Computed values

Within r2SCAN+rVV10, Mg<sub>2</sub>TiSiO<sub>6</sub> (No. 146) is found to have a formation energy from the elements of -3.17 eV per atom.
Within Stillinger-Weber (force field), CdHgS2 (P-4m2) is found to have a mean atomic volume of 25.0 Å^3/atom.
Within PBEsol, Nb2GeS (Imm2) is found to have an average Fermi velocity of 3.363 10⁵ m/s.
Within optB88-vdW, L12 TiPt<sub>3</sub> (No. 221) is found to have a bulk modulus B of 237 GPa.
PbCaFeTaO<sub>6</sub> (No. 216) (at p = 12 GPa) was studied in LAK, where its theoretical E<sub>gap</sub> equals 0.00 eV.
CsCl-type LaIn was studied in PBEsol (remark: without LO-TO splitting), where its highest Γ-point phonon frequency equals 104 cm-1.
Within r2SCAN, CdAl<sub>4</sub>O<sub>7</sub> (No. 15) (uniaxial strain ε = -1.2% along [100]) is found to have an E<sub>strain</sub> of 0.834 meV atom⁻¹ and a tension-positive uniaxial stress of -1.707 GPa.
Al4PAs3 (P-43m) (+2% uniaxial strain along [001], other dimensions held) was studied in PBEsol, where its E<sub>strain</sub> equals 3.022 meV atom⁻¹ and its tension-positive uniaxial stress equals 2.224 GPa.
Within r2SCAN, In<sub>6</sub>PAs<sub>4</sub>Sb (No. 6) is found to have a lattice parameter a of 7.535 angstrom, a b-axis length of 4.348 angstrom, a c-axis length of 10.66 angstrom, a ρ<sub>calc</sub> of 5.427 g/cc, an average distance from each atom to its closest neighbor of 2.631 angstrom and a cell angle beta (conventional cell) of 90.05 °.
GeSi<sub>2</sub> (No. 156) was studied in PBE0, where its theoretical E<sub>gap</sub> equals 1.96 eV.
Within PBE+D3(BJ), YLuCl<sub>6</sub> (No. 5) (uniaxial strain ε = +0.5% along [100]) is found to have a longest Cl bond length in the first coordination shell of 2.647 angstrom and an average Poisson strain of -0.158 %.
A two-dimensional structure of HfSnS<sub>4</sub> was studied in PBEsol, where its ionization potential (IP) equals 6.50 eV.